formula & system & method & remark & result \\
\hline
the reaction Ru(Me-amd)2(CO)* → Ru(Me-amd)(CO)* + Me-amd* on Al-terminated RuAl(100) & Me-amd: N,N'-dimethylacetamidinate & r2SCAN+rVV10//rev-vdW-DF2 & this method puts whole depositions too far uphill & reaction energy (each species adsorbed separately) -0.59 eV \\
amorphous InGaZnO4 (cooled at 3 K/ps) & - & TASK & a learned potential made the glass; not checked against measurements & mean electron effective mass 0.290 m_e \\
IrSi(011) slab with one Ga atom substituted at the Ir site 0.8 Å below its Si-terminated surface & b < a < c setting, Ga relaxes off-site & RPBE on rescaled rev-vdW-DF2 geometries & the same calculation in rev-vdW-DF2 missed its lab check on pure metals & substitution energy (Ga taken from gaseous GaH3 minus 3/2 H2, Ir returned to solid Ir) -0.54 eV \\
gaseous SbOBr3⁻ & doublet, anion of: tribromooxoantimony & ωB97X-D3(BJ) & - & lowest Hirshfeld spin population on one Br atom 0.13; highest Hirshfeld spin population on one Br atom 0.25 \\
H-saturated Si(100)-2×1 (two H per dimer, one on each Si) & band of the Si-H stretch of SiH bonded to three Si (one mode per cell) at the reacting site before the step Si-H* + SiMe3(NMe2) → Si-SiMe3* + HNMe2, 1.2 nm² per periodic cell & rev-vdW-DF2 & - & mean length of the stretching bonds 1.505 Å \\
free-standing fluorite (Fm-3m) CeO$_2$(100) slab with 7 cation layers & pristine surface & HSE06 on r2SCAN+rVV10 geometries & this method missed its lab check; the k-mesh can miss a band edge & ionisation energy (from the bulk band edge, mean of both faces) 8.30 eV \\
t-phase Hf$_{0.5}$Zr$_{0.5}$O$_2$ (space group P42/nmc) with 37.5 cation% Ti & unstressed, disorder represented by a single Ti$_{12}$Hf$_{10}$Zr$_{10}$O$_{64}$ quasirandom cell & r2SCAN+rVV10 & the tetragonal cell is distorted, and is tetragonal only on average & effective coordination number of O 2.8; mean bond length of O 2.038 Å \\
gaseous TaF4(NHMe) & name: tetrafluoro(methylamido)tantalum & B2GP-PLYP-D3(BJ)//ωB97X-D3(BJ) & not checked against measurements & vertical ionization energy 10.44 eV; adiabatic ionization energy 9.33 eV; vertical electron affinity 0.16 eV; adiabatic electron affinity 0.67 eV; anion vertical detachment energy 1.32 eV \\
Al adatom on Al/Nb-terminated D022 Al3Nb(112) & ideal bulk-truncated surface & RPBE + transition-state theory with r2SCAN vibrations & the same calculation in r2SCAN missed its lab check on pure metals' adatoms; uses lower magnetic states in which it wasn't relaxed & log10 of the defect's own diffusion coefficient in cm²/s at 300 °C (across [11-1]) -5.0; log10 of the surface mass-transport diffusivity δD in cm³/s at 100 °C (across [11-1], stoichiometric crystal) -23.7; log10 of the surface mass-transport diffusivity δD in cm³/s at 300 °C (across [11-1], stoichiometric crystal) -18.8; log10 of the surface mass-transport diffusivity δD in cm³/s at 400 °C (across [11-1], stoichiometric crystal) -17.5 \\
amorphous HfO2 with 6.7 OH per nm² & reaction Hf(NMe2)4 → HfC8H24N4(H)* (in which the surface's O-H bond parts, with what it took from the surface in brackets; Hf(NMe2)4 = tetrakis(dimethylamido)hafnium) at a full inhibitor layer of 2,2,6,6-tetramethyl-3,5-heptanedione (enol) (bound by Hthd + OH* → C11H19O2* + H2O; 1.7 per nm²), 1.19 nm² cell & rev-vdW-DF2//r2SCAN+rVV10 & not checked against measurements; one patch of a glass that a learned potential made & transition-state energy (relative to the separated reactants) 1.21 eV; activation barrier (from the adsorbed state) 1.78 eV; shift of the transition-state energy by the inhibitor (inhibited less uninhibited surface, each at its best site) 3.09 eV; reaction energy (from the separated reactants to the adsorbed products) -0.36 eV \\
loss of one H atom from adsorbed SiH$_2$N(CH$_3$)$_2$ to the Ni/Si-terminated NiSi(111) surface, leaving SiHN(CH$_3$)$_2$* and H* & - & optB88-vdW//rev-vdW-DF2 & the same calculation in rev-vdW-DF2 missed its lab check; the surface itself rearranges & activation barrier from the adsorbed reactant 0.77 eV \\
a-In-Ga-Zn-O (In:Ga:Zn = 1:3:2) containing an O_i defect & at a site where it rests at charge 0 as a peroxide ion, with O bonded to Ga at 1.96 Å, Zn at 2.13 Å, and O bonded to Ga at 1.94 Å, Ga at 2.19 Å, Fermi level at the conduction band minimum, against ½O2 & r2SCAN & a learned potential made the glass; not checked against measurements, and a related check on crystals missed; one site in one model & formation energy (charge 0) 0.48 eV; formation energy (charge -2) -1.30 eV \\
scission of surface-bound SiI$_3$CH$_2$CHCH$_2$ into surface-bound CH$_2$CHCH$_2$ and SiI$_3$ on the Co/Si termination of CoSi(100) & - & RPBE//rev-vdW-DF2 & not checked against measurements & reaction energy (each species adsorbed separately) -1.21 eV \\
gas-phase ion-pair formation e⁻ + InMe(O2CH) → In(O2CH)⁺ + CH3⁻ + e⁻ & - & CCSD(T)//ωB97X-D3(BJ) & not checked against measurements & thermochemical threshold energy at 0 K 9.76 eV \\
amorphous SiO$_2$ bearing 4.1 silicon-bound CH$_3$ groups per square nanometer & surface Si atom (bonded to 4 O, and to O of the adsorbate; 3.2 Å below the adsorbate-free surface's top heavy atom) beside intact adsorbed AlMe2(OiPr), at a coverage of 0.69/nm² & PBEsol ΔSCF on r2SCAN+rVV10 geometries & its lab check passed, but had no case like this; one small patch, and a learned potential made the glass & core-level Si 2p3/2 binding energy (from the vacuum level of the adsorbate-free surface, calibrated to one measured line) 108.09 eV; core-level Si 2p3/2 binding-energy shift (relative to the substrate's own line) 0.26 eV \\
gas-phase reaction S(NH2)2 → S(NH2) + NH2 & - & a collision-limit estimate on ωB97M-V//PBE0-D3(BJ) & not checked against measurements & log10 of an upper bound on the high-pressure rate constant in s⁻¹ (200 °C) -9.3; log10 of an upper bound on the high-pressure rate constant in s⁻¹ (300 °C) -4.4; log10 of an upper bound on the high-pressure rate constant in s⁻¹ (400 °C) -1.0 \\